## monoclinic iron(III) niobate (P2/c)
DFT (PBE) results
calculated min. direct gap: 0.88 eV
experiment: optical gap 2.04 eV (monoclinic, powder, diffuse reflectance)

## GeAs4Te7 (P-3m1)
rev-vdW-DF2 results
E_f: 0.0 eV per atom